With LAK on r2SCAN geometries, we obtain for a Zn atom (bonded to 5 O; to 4 O without the defect; 3.77 Å from the defect) at interstitial H (charge -1; as H on metal; nearest metals Ga at 1.5 Å, Ga at 2.6 Å, Zn at 2.9 Å, Zn at 3.0 Å and Ga at 3.1 Å) in amorphous gallium zinc oxide with an atomic Ga:Zn ratio of 1:2 (remark: such values missed their lab check; a learned potential made the glass; usually not the lowest form at this charge; includes a lasting rearrangement of the glass) a quadrupole coupling C_Q of ⁶⁷Zn of -22.9 MHz. Calculations on the gas-phase reaction Mo(MeCp)(CO)(NO) + C6H5OH → MoH(OC6H5)(MeCp)(CO)(NO) (second reactant: a molecular model of a phenolic hydroxyl; surface modeled: an oxidised carbon mask, or a resist) with transition-state theory with Eckart tunneling on ωB97M-V//ωB97X-D3(BJ) (remark: not checked against measurements; overstated, as the saddle lies below the reactants) yield a log10 of the reaction probability per collision (100 °C, high-pressure limit) of -5.3, a log10 of the reaction probability per collision (200 °C, high-pressure limit) of -5.6, a log10 of the reaction probability per collision (300 °C, high-pressure limit) of -5.8 and a log10 of the reaction probability per collision (400 °C, high-pressure limit) of -5.9.